First-principles data

formula & symmetry & functional & result \\
\hline
Rb3Os2Br9 & P63/mmc & r2SCAN+rVV10 & zz component of the Os electric-field-gradient tensor in its principal axis system 28.2 ×10²¹ V/m²; quadrupole asymmetry parameter for osmium 0.00; size of the Os NMR quadrupolar coupling CQ 586 MHz; maximum osmium nuclear quadrupole resonance (NQR) frequency 293 MHz \\
Mn4AuZnN2 & Amm2 & r2SCAN & zz component of the Au electric-field-gradient tensor in its principal axis system 6.31 ×10²¹ V/m²; quadrupole asymmetry parameter for gold 0.46; size of the Au NMR quadrupolar coupling CQ 83.5 MHz; maximum gold nuclear quadrupole resonance (NQR) frequency 43.2 MHz \\
Pd8PtSb2 & C2/m & r2SCAN & zz component of the Pt electric-field-gradient tensor in its principal axis system -2.68 ×10²¹ V/m²; quadrupole asymmetry parameter for platinum 0.81 \\
SrAu4Zn2 & I4/mmm & r2SCAN & zz component of the Au electric-field-gradient tensor in its principal axis system 14.9 ×10²¹ V/m²; quadrupole asymmetry parameter for gold 0.14 \\
GeIrTe4 & C2/m & r2SCAN+rVV10 & zz component of the Ir electric-field-gradient tensor in its principal axis system 7.69 ×10²¹ V/m²; quadrupole asymmetry parameter for iridium 0.62 \\
BaCa2Ag & Cmcm & r2SCAN & zz component of the Ba electric-field-gradient tensor in its principal axis system 2.99 ×10²¹ V/m²; quadrupole asymmetry parameter for barium 0.65; size of the Ba NMR quadrupolar coupling CQ 17.1 MHz; maximum barium nuclear quadrupole resonance (NQR) frequency 9.11 MHz; zz component of the Ca electric-field-gradient tensor in its principal axis system 1.13 ×10²¹ V/m²; quadrupole asymmetry parameter for calcium 0.42 \\
PtCuAuZn & Pmmm & r2SCAN & zz component of the Pt electric-field-gradient tensor in its principal axis system -11.5 ×10²¹ V/m²; quadrupole asymmetry parameter for platinum 0.54 \\
V5Ir & Cmmm & r2SCAN & zz component of the Ir electric-field-gradient tensor in its principal axis system 25.4 ×10²¹ V/m²; quadrupole asymmetry parameter for iridium 0.19; size of the Ir NMR quadrupolar coupling CQ 501 MHz; maximum iridium nuclear quadrupole resonance (NQR) frequency 252 MHz \\
RuPtGa2 & P4/mmm & r2SCAN & zz component of the Pt electric-field-gradient tensor in its principal axis system -15.3 ×10²¹ V/m²; quadrupole asymmetry parameter for platinum 0.00 \\
Cu3Au2Al2 & C2/m & r2SCAN & zz component of the Au electric-field-gradient tensor in its principal axis system 11.4 ×10²¹ V/m²; quadrupole asymmetry parameter for gold 0.73; size of the Au NMR quadrupolar coupling CQ 151 MHz; maximum gold nuclear quadrupole resonance (NQR) frequency 82.1 MHz \\
BiAuS2 & P2/c & r2SCAN+rVV10 & zz component of the Au electric-field-gradient tensor in its principal axis system -49.1 ×10²¹ V/m²; quadrupole asymmetry parameter for gold 0.19 \\
PtCuZn3 & C2/c & r2SCAN & zz component of the Pt electric-field-gradient tensor in its principal axis system 2.49 ×10²¹ V/m²; quadrupole asymmetry parameter for platinum 0.08 \\
Ca2RhIrGe2 & Ibam & r2SCAN & zz component of the Rh electric-field-gradient tensor in its principal axis system -1.00 ×10²¹ V/m²; quadrupole asymmetry parameter for rhodium 0.46 \\
RhIr2Pt6 & Fmmm & r2SCAN & zz component of the Ir electric-field-gradient tensor in its principal axis system -2.23 ×10²¹ V/m²; quadrupole asymmetry parameter for iridium 0.35; size of the Ir NMR quadrupolar coupling CQ 44.1 MHz; maximum iridium nuclear quadrupole resonance (NQR) frequency 22.5 MHz \\
Y4NiIr2 & R-3m & r2SCAN & zz component of the Ir electric-field-gradient tensor in its principal axis system -1.71 ×10²¹ V/m²; quadrupole asymmetry parameter for iridium 0.00 \\
Ca2Ag3Au4 & Fmmm & r2SCAN & zz component of the Au electric-field-gradient tensor in its principal axis system -19.2 ×10²¹ V/m²; quadrupole asymmetry parameter for gold 0.08 \\
Y3AuO & Cmcm & r2SCAN & zz component of the Au electric-field-gradient tensor in its principal axis system 32.5 ×10²¹ V/m²; quadrupole asymmetry parameter for gold 0.39; size of the Au NMR quadrupolar coupling CQ 430 MHz; maximum gold nuclear quadrupole resonance (NQR) frequency 220 MHz \\
Y3Pt2Si4 & C2/m & r2SCAN & zz component of the Pt electric-field-gradient tensor in its principal axis system 28.9 ×10²¹ V/m²; quadrupole asymmetry parameter for platinum 0.05 \\
La2AuSn2 & C2/m & r2SCAN & zz component of the Au electric-field-gradient tensor in its principal axis system 10.7 ×10²¹ V/m²; quadrupole asymmetry parameter for gold 0.13; size of the Au NMR quadrupolar coupling CQ 142 MHz; maximum gold nuclear quadrupole resonance (NQR) frequency 71.2 MHz \\
Zr3NiIr2ZnGa2 & Amm2 & r2SCAN & zz component of the Ir electric-field-gradient tensor in its principal axis system 38.3 ×10²¹ V/m²; quadrupole asymmetry parameter for iridium 0.01 \\
FePd2Pt & P2_1/m & r2SCAN & zz component of the Pt electric-field-gradient tensor in its principal axis system 4.14 ×10²¹ V/m²; quadrupole asymmetry parameter for platinum 0.82 \\
ScNi2Ir & P4/mmm & r2SCAN & zz component of the Ir electric-field-gradient tensor in its principal axis system -12.4 ×10²¹ V/m²; quadrupole asymmetry parameter for iridium 0.00; size of the Ir NMR quadrupolar coupling CQ 244 MHz; maximum iridium nuclear quadrupole resonance (NQR) frequency 122 MHz \\
BaUS3 & Pnma & r2SCAN+rVV10 & zz component of the Ba electric-field-gradient tensor in its principal axis system -4.45 ×10²¹ V/m²; quadrupole asymmetry parameter for barium 0.24; size of the Ba NMR quadrupolar coupling CQ 25.4 MHz; maximum barium nuclear quadrupole resonance (NQR) frequency 12.8 MHz \\
UIr3B2 & P6/mmm & r2SCAN & zz component of the Ir electric-field-gradient tensor in its principal axis system 9.00 ×10²¹ V/m²; quadrupole asymmetry parameter for iridium 0.92; size of the Ir NMR quadrupolar coupling CQ 178 MHz; maximum iridium nuclear quadrupole resonance (NQR) frequency 101 MHz \\